When K2Be2Si6O15 (Cmc21) is calculated with r2SCAN shifted to the HSE06 gap, the onset of direct absorption at 1 per μm is 7.43 eV, the theoretical onset above band gap is 0.78 eV, the onset of direct absorption at 10 per μm is 8.93 eV, the direct absorption at 589 nm is 0.00 per μm and the efficiency of an ideal solar cell 0.5 μm thick by direct absorption is 0.0 %. We ran DFT (r2SCAN) on LiLaPu₂N₄ (Cmcm) and found that its magnetic moment is 0.00 μB per atom. When MgFe₃Ru₃P₄ (P6̄m2) is calculated with DFT (r2SCAN), the plasma frequency is 1.74 eV, the rms Fermi velocity is 1.99 ×10⁵ m/s, the resistivity times mean free path is 35.5 ×10⁻¹⁶ Ω m², the lowest plasma frequency is 1.55 eV, the highest plasma frequency is 2.06 eV and the resistivity times mean free path along best axis is 24.5 ×10⁻¹⁶ Ω m². When Na3Cu2IrO6 (C2/m) is calculated with r2SCAN shifted to the HSE06 gap, the onset of direct absorption at 10 per μm is 0.73 eV and the efficiency of an ideal solar cell 0.5 μm thick by direct absorption is 9.8 %. We ran DFT (r2SCAN) on Eu₂Ni₁₂P₇ (P6̄) and found that its nearest neighbours (Ni–P) is 2.14 Å and its nearest neighbours (Eu–P) is 2.88 Å. When SrCu₂Sb₂ (C2/m) is calculated with DFT (r2SCAN), the states at Fermi level with spin-orbit coupling is 0.16 per eV per atom. We ran DFT (r2SCAN) on LaPd₃Si (P4mm) and found that its shear modulus is 34.1 GPa, its Young's modulus is 93.6 GPa, its Poisson ratio is 0.37, its density is 8.58 g/cm³, its hydrostatic bulk modulus is 118 GPa and its universal anisotropy index is 1.1. We ran DFT (r2SCAN) on YP₇ (P2₁/c) and found that its nearest neighbours (P–P) is 2.16 Å and its nearest neighbours (Y–P) is 2.95 Å. We ran r2SCAN+SOC on AcAgO2 (P63/mmc) and found that its valence spin splitting is 0.00 meV, its valence spin splitting coefficient α is 0.00 eV Å, its conduction spin splitting is 0.00 meV and its conduction spin splitting coefficient α is 0.00 eV Å. We ran DFT (r2SCAN) on Gd3Ni5Al19 (Cmcm) and found that its largest spin moment within a sphere is 7.15 μB. When GaSbCl₆ (P2₁/c) is calculated with r2SCAN+rVV10, the electron density of states mass is 6.2 m_e, the effective density of conduction states at 300 K is 3.9e+20 per cm³, the distance to the next conduction band is 0.00 eV, the hole mass is 4.3 m_e, the hole density of states mass is 4.9 m_e and the effective density of valence states at 300 K is 2.7e+20 per cm³. When orthorhombic perovskite ZnGeO₃ is calculated with DFT (r2SCAN), the bulk modulus is 233 GPa.